Simulation summary

crystal, space group, case, functional, remark, ω_max(Γ) [cm⁻¹]
B4N2PAs, R3m, +2.4% uniaxial strain along [11-20], SevenNet-l3i5 (machine-learned potential), without LO-TO splitting, 1086